Simulation summary

tetragonal Ca₂Pt₃CuSi₄ [P4̄m2, no. 115] was studied in PBEsol + SOC, where its a-axis resistivity at 300 K equals 23 μΩ cm and its electrical resistivity along the c axis at 300 K equals 92 μΩ cm.